According to r2SCAN+rVV10 on rescaled rev-vdW-DF2 geometries, a subsurface H interstitial at the Rh(211) stepped surface (H coverage 15.5 atoms/nm² (11 per cell), most weakly bound atom at its most stable subsurface site within 2.15 Å of the surface, the rest staying adsorbed) (remark: the same calculation in rev-vdW-DF2 missed its lab check on pure metals; the slab may have a lower magnetic state) has a ΔE relative to on-surface H of 0.61 eV. At the PBEsol on HSE06 geometries level, the F–Mg complex (FO–MgHf) in polar orthorhombic HfO2 (Pca21, no. 29) (charge 0, spin 1/2, on the O site with 3 Hf at a mean 2.10 Å, about C1 symmetry, nucleus: O with 1 Mg at 2.10 Å and 2 Hf at 2.24 to 2.27 Å, with the most spin) (remark: this charge is never the stable one; the electron may be partly the host's own) shows a ¹⁷O A_iso of -23.7 MHz, a ¹⁷O dipolar hyperfine coupling T (A∥ = a_iso + 2T) of -90.7 MHz, an electric quadrupole interaction constant eQV_zz/h of O-17 of -9.62 MHz and a net unpaired spin inside the atomic Voronoi polyhedron of 0.615 electrons. At the r2SCAN+rVV10 level, the reaction Hf-O + NH3 → Hf-NH2 + H-O of one molecule with one Hf-O bond in amorphous HfAl2O5 (at one 2 Å bond picked as typical, with the attacked Hf bonded to 7 O, and the leaving O to 1 Al and 2 Hf at angles of 103° and 121° to the bond, in the product) (remark: a learned potential made the glass; other bonds change too; the attacked bond doesn't fully break) shows a Bader atomic charge Q of the attacked hafnium centre of 2.61 e, a Bader effective charge of the departing O atom of -1.43 e, a q_Bader(N of the molecule) of -1.51 e and a QTAIM charge of the transferred H atom of 0.64 e. According to DD-RSH-CAM, Ta at an interstitial site (Ta_i) in Zn4SeS3 (P-43m, no. 215) (atomically ordered alloy) (remark: a lower state may be missing; spin-orbit coupling matters here, and is left out; less sure for a partly filled d or f shell; this method missed its lab check) has a triple donor level (+3/+2) above E_v of 0.95 eV, a triple donor level (+3/+2) below E_c of 2.76 eV, a double donor level (+2/+1) above E_v of 2.78 eV, a double donor level (+2/+1) below E_c of 0.93 eV, a transition level (+1/-1) above E_v of 3.22 eV and a transition level (+1/-1) below E_c of 0.49 eV. According to HSE06 hybrid DFT, Sn-site Si in free-standing SnO single layer (remark: the defect holds the carrier little better than the perfect sheet does; the same atoms are lower as another defect; an unsure charge correction; such values missed their lab check) has a double acceptor level (-1/-2) above E_v of 3.76 eV, a double acceptor level (-1/-2) below E_c of 0.23 eV and a vacuum-referenced (-1/-2) charge transition level of -2.34 eV. At the r2SCAN+rVV10 level, an O atom (bonded to N, and to Al of the surface) of intact adsorbed NO on clean Al(111) (surface concentration Γ = 0.91 nm⁻²) (remark: at best metastable, as a reacted form is lower) shows an O-N bond distance of 1.46 Å, an interatomic distance of the O-Al bond (adsorbate to substrate) of 1.77 Å and a Δz above the uppermost heavy atom of the adsorbate-free surface of 1.8 Å. At the PBEsol on rescaled r2SCAN geometries level, vacancy-trapped helium in Pd (Fm-3m, no. 225) (remark: not checked against measurements; run without spin, though r2SCAN would give the crystal moments) shows a common logarithm of the vacancy content per matrix atom that puts half of the He in He–vacancy complexes at 100 °C of -36.8, a common logarithm of the vacancy content per matrix atom that puts half of the He in He–vacancy complexes at 400 °C of -19.9 and a common logarithm of the vacancy content per matrix atom that puts half of the He in He–vacancy complexes at 800 °C of -12.1. According to DFT-LDA, an antiparallel bilayer of H-WTe2 on HfS2 midway between AbC AcA and AbC BaB stacking (stacking listed bottom to top, anions in uppercase, layers strained to a common in-plane lattice constant) (remark: not checked against measurements; rough, as the gap is nearly or fully closed) has an energy relative to AbC AcA stacking of 39.15 meV per unit cell, a van der Waals gap (distance between facing atomic planes) of 3.199 Å and an electrostatic potential of the top vacuum region relative to the bottom one of 500.2 mV. At the r2SCAN+rVV10 level, the reaction AlMe* → Al* + Me* (further dissociation; following AlMe3 → AlMe2* + Me* and then AlMe2* → AlMe* + Me*; the grafted Al is bonded to four W of the surface) on clean W(110) (1.13 nm² slab cell) shows a net Bader charge of the reacting W atom at the saddle point of -0.09 e, a net Bader charge of the reacting Al atom at the saddle point of 0.97 e and a net Bader charge of the reacting C atom at the saddle point of -0.61 e. At the HSE06 on r2SCAN geometries level, an O atom (bonded to 2 In and 2 Ga; to 2 In and 1 Ga without the defect; 3.05 Å from the defect) at an O vacancy with two H 2.2 and 4.7 Å away (charge +2; as one H on metal and a hydroxyl; the missing O was bonded to 2 In, 1 Ga and 1 Zn; the metals nearest to the vacant site are Zn at 2.0 Å, Ga at 2.1 Å, In at 2.5 Å, In at 2.9 Å and Ga at 3.2 Å) in amorphous In-Ga-Zn oxide (In:Ga:Zn = 1:2:1) (remark: such values missed their lab check; a learned potential made the glass) shows a ¹⁷O QCC (C_Q) of -3.58 MHz. According to r2SCAN ΔSCF on HSE06 geometries, an O atom (bonded to 2 Hf at 2.04 to 2.21 Å and 1 Zr at 2.06 Å; 5.1 Å from the defect's centre; 2.8 Å into the amorphous Hf0.5Zr0.5O2 from the interface) at an O vacancy (charge -2; 5.6 Å into the amorphous Hf0.5Zr0.5O2 from the interface) in a stack of amorphous Hf0.5Zr0.5O2/amorphous SiO2 heterostructure (remark: atoms' shifts narrowly missed their lab check; one small model of the interface; includes a wider rearrangement of the stack) has a defect-induced shift in the O 1s binding energy of the same atom of -0.26 eV. At the PBEsol ΔSCF on r2SCAN+rVV10 geometries level, a surface O atom (bonded to 4 La; 0.8 Å below the adsorbate-free surface's top heavy atom) beside intact adsorbed acetic acid on bare hexagonal La2O3(0001) surface (surface concentration Γ = 0.83 nm⁻²) (remark: its lab check passed, but had no case like this; at best metastable, as a reacted form is lower; a little less sure, as it converged slowly) shows an E_B(O 1s) (adsorbate-free surface E_vac = 0, calibrated to one experimental line) of 533.33 eV. According to r2SCAN+rVV10, ClF3 adsorbed on fluorinated bixbyite In2O3(111) with 3.4 bridging F per nm² (coverage 0.56 × 10¹⁴ cm⁻², molecular state) (remark: partly dissociated, with a bond stretched by over 18%; at best metastable, as a reacted form is lower in r2SCAN+rVV10) has an E_def,surf of 0.43 eV, an E_def(adsorbate) of 0.94 eV, an adsorbate-surface interaction energy relative to the deformed fragments of -2.87 eV, a nonlocal dispersion contribution to the adsorption energy of -0.25 eV, a ΔZPE of adsorption of 0.02 eV and a harmonic wavenumber of the highest-frequency adsorbate mode of 653 cm-1. According to r2SCAN meta-GGA, a Ge DB (Si3≡Ge•) near the relaxed-Si0.75Ge0.25(001)/SiO2 interface (0.5 Å into the Si0.75Ge0.25 from interface 2, total charge +1, reaction: Ge-H → bare Ge + H in a nearby bond) (remark: one path at one site in one model; the products have a lower arrangement; the same calculation in HSE06 missed its lab check) has a reverse barrier of 0.53 eV. According to RPBE//rev-vdW-DF2, CH3CH2OH adsorbed on Ru(0001) precovered with 9.8 CO per nm² (1.02 nm² cell) (remark: the same calculation in rev-vdW-DF2 missed its lab check on clean surfaces) has an adsorption energy, with more negative values meaning stronger binding of 0.18 eV and a change in adsorption energy relative to the clean surface (positive = weaker binding) of 0.21 eV. At the PBEsol ΔSCF on r2SCAN+rVV10 geometries level, an N atom (in F2HN, which has no bond to the surface; bonded to H and 2 F; donating an H bond to F) of reacted NF3 (split into F2HN (with H from the slab, with no bond to the surface) and F (on Si)) on Si(110) slab with every first-layer Si singly terminated by H (surface concentration Γ = 0.80 nm⁻²) (remark: other products may be lower; less sure, as electrons probably drifted into a level that the hole pulls down; a charge-transfer final state, so the main line may lie higher) shows an E_B(N 1s) (adsorbate-free surface E_vac = 0, calibrated to one experimental line) of 408.01 eV. According to PBEsol on r2SCAN geometries, Zr on Hf's site in HfC (Fm-3m) (rich limits set by the pure elements or spontaneous vacancies, ignoring other compounds) (remark: not checked against measurements) has a solution energy of Zr under Hf-rich conditions, relative to bulk Zr of -0.63 eV and a solution energy of Zr under C-rich conditions, relative to bulk Zr of -1.85 eV. According to r2SCAN + Landauer transport, Mo substituting for Ti at the (131) twin boundary in C54 TiSi2 (1.37 solute atoms per nm², with a the shortest axis and c the longest) (remark: this method missed its lab check on pure metals' clean boundaries; the solute hardly binds there; the solute's site lies off the boundary plane; may not be converged) has a solute-induced increase in specific grain boundary resistance of 0.32 fΩ m², an area-specific resistance of 2.26 fΩ m², a mean electron reflectivity of 58.5 % and a ballistic Landauer conductance per unit area of 0.2587 ×10¹⁵ S/m². At the DD-PBE0 on HSE06 geometries level, the Fe–N complex (Fe_Ga–N_i) in wurtzite GaN (P63mc, no. 186) (charge +1, spin 5/2, about C1 symmetry, nucleus: Fe with 5 N at 1.90 to 2.03 Å, part of the defect and with the most spin) (remark: transition-metal guests' couplings missed their lab check; a state with opposed spins is lower; not HSE06's ground state; the orbital term is left out, and may be large) shows an isotropic ⁵⁷Fe hyperfine coupling constant A_iso of -10.8 MHz and an axial component T of the ⁵⁷Fe hyperfine tensor (A∥ = a_iso + 2T) of 2.33 MHz. According to HISS + transition-state theory with r2SCAN prefactors, interstitial H in amorphous In-Ga oxide (In:Ga = 1:2) (mean over sites) (remark: a learned potential made the glass; not checked against measurements; in r2SCAN it would probably ionise first at some sites; leaves out hops that are too fast for the theory, which lowers the mean) has a log10 rate constant (s⁻¹) at 100 °C for M–H → M′–H transfer over the lowest barrier, q = -1 of -0.5. At the HISS level, B on C's site next to a vacancy of C in C (Fd-3m) (net spin 0 μB at charge +1 and 1 μB at charge 0) (remark: such values missed their lab check) shows an E(q = +1, R_eq of q = 0) − E(q = +1, R_eq of q = +1) of 0.11 eV, a Huang–Rhys factor for lattice relaxation after the charge-state change 0 → +1, evaluated in charge state +1 of 1.2, a ħω_eff, charge state q = +1, along the +1/0 configuration coordinate of 93 meV, an E(q = 0, R_eq of q = +1) − E(q = 0, R_eq of q = 0) of 0.11 eV, a Huang–Rhys factor for lattice relaxation after the charge-state change +1 → 0, evaluated in charge state 0 of 1.2 and a ħω_eff, charge state q = 0, along the +1/0 configuration coordinate of 96 meV. According to PBEsol on rescaled r2SCAN geometries, interstitial Cl in RuTi (Pm-3m) (most stable site, Cl next to 2 Ru and 4 Ti, Cl taken from HCl with release of H2) (remark: not checked against measurements) has a heat of solution without zero-point correction of 5.71 eV and an impurity solution energy after r2SCAN zero-point correction of 5.74 eV. At the r2SCAN+rVV10 level, a C atom (bonded to 2 H, O and C) of intact adsorbed EtOH on fluorinated hexagonal (wurtzite) ZnO(10-10) with a surface F density of 11.9 nm⁻² (surface concentration Γ = 0.75 nm⁻²) (remark: the surface is metastable, as it has a lower form) shows a C-H bond distance of 1.09 Å, a C-O bond distance of 1.45 Å, a d_C-C of 1.51 Å and a Δz above the uppermost heavy atom of the adsorbate-free surface of 1.4 Å. At the LAK on r2SCAN geometries level, an O atom (bonded to 4 In; 2.74 Å from the defect) at an O vacancy (charge 0; the missing O was bonded to 3 In and 1 Zn; nearest metals In at 1.6 Å, In at 2.1 Å, In at 2.4 Å, Zn at 2.7 Å and In at 3.7 Å) in In-Zn-O in the amorphous phase (In:Zn at. ratio 2:1) (remark: such values missed their lab check; a learned potential made the glass; it may ionize in a larger cell) shows a ¹⁷O QCC (C_Q) of 1.46 MHz. According to r2SCAN meta-GGA, an O atom (bonded to 3 In; 3.31 Å from the defect) at an O vacancy (charge 0; the missing O was bonded to 1 In and 2 Ga; nearest metals Ga at 1.5 Å, In at 2.1 Å, Ga at 2.1 Å, In at 3.0 Å and In at 3.5 Å) in In-Ga-O in the amorphous phase (In:Ga at. ratio 2:1) (remark: such values missed their lab check; a learned potential made the glass) has a ¹⁷O QCC (C_Q) of 4.04 MHz and a η (EFG) of 0.31. At the HSE06 hybrid DFT level, a Re-on-Mg substitution (ReMg) in rocksalt MgO (net magnetization 1 μB (q = +4), 2 μB (q = +3)) (remark: an unsure charge correction) shows a transition level (+4/+3) above E_v of 0.32 eV and a transition level (+4/+3) below E_c of 6.22 eV. According to r2SCAN meta-GGA, a Zn atom (with a share of the trapped electrons; neighbours O at 2.00, 2.02 and 2.07 Å; nearest metal In at 2.60 Å; 4.19 Å from the defect) at interstitial H (charge -1; as a hydroxyl; nearest metals Zn at 2.4 Å, In at 2.6 Å, Ga at 2.6 Å, In at 2.7 Å and In at 2.9 Å) in amorphous In-Ga-Zn oxide (In:Ga:Zn = 3:1:1) (remark: such values missed their lab check; a learned potential made the glass; metals trap two of the electrons, and in HSE06 such forms are almost never as stable as charge +1; includes a lasting rearrangement of the glass; the sign means little, as η is near 1) has a ⁶⁷Zn quadrupole coupling constant (C_Q) of -16.7 MHz and a η (EFG) of 0.96. At the r2SCAN meta-GGA level, As substituting for Si at the coincidence interface of tetragonal MoSi2(110) with N-terminated wurtzite AlN(000-1) (one solute atom per 0.71 nm², matched at 4:9 surface cells, rotated by 0.1°, AlN strained by -2.8% and -3.1%) (remark: not checked against measurements; an idealized interface, with no sites tried inside the AlN; the conductor would break within itself first; the fracture surfaces are metastable) shows a substitutional-solute segregation energy to the MoSi2 fracture surface from bulk MoSi2 (negative for favorable segregation) of -1.83 eV. According to harmonic transition-state theory on r2SCAN+rVV10//rev-vdW-DF2, the RuO4* → RuO3* + O* step on CsCl-type RuSi(110) with Ru/Si termination and a CH3 precoverage of 7.2 nm⁻² (simulation cell of 0.97 nm² in the surface plane) (remark: the same calculation in rev-vdW-DF2 missed its lab check on clean surfaces' barriers; the surface itself rearranges; no saddle, and the path may rise further; may be too fast, as any rise to the separated fragments isn't counted) has a log10 of the reactive sticking coefficient at 300 °C, neglecting site blocking by the layer of 0.0. According to B2GP-PLYP-D3(BJ)//ωB97X-D3(BJ), gaseous MnCp(CO)2(OH2) (name: aquadicarbonyl(cyclopentadienyl)manganese) (remark: not checked against measurements; the double hybrid and the other functionals disagree) has an adiabatic ionization potential of 7.15 eV. At the r2SCAN+rVV10 level, HfO2 (polar orthorhombic, No. 29) doped with Al and V on 3.12% and 3.12% of the cation sites respectively (zero external stress, single Hf30AlVO64 SQS cell, concerted ferroelectric switching via tetragonal geometry) (remark: not checked against measurements; the tetragonal structure is distorted) shows an energy barrier for polarization reversal of 49.3 meV per formula unit, a relative energy of the reversed state (initial state = 0, dopants not redistributed) of 2.1 meV per formula unit and a ferroelectric polarization P_s along c, half of the total reversal 2P_s of 48.1 μC cm⁻². At the LDA on r2SCAN+rVV10 geometries level, a free-standing (111) slab of polar orthorhombic (Pca21) ZrO2 with 6 cation layers (P along c, 1×2 supercell, 2 × (OH⁻ on the P+ face, H⁺ on the P− face), 1 Si_Zr per 92 Å² cell, dopants in the central layers) (remark: not checked against measurements; sensitive to the arrangement of H; its sign can depend on which middle layer the dopants took) shows a change in vacuum-level offset upon doping (positive-polarization face minus negative-polarization face) of -0.37 eV.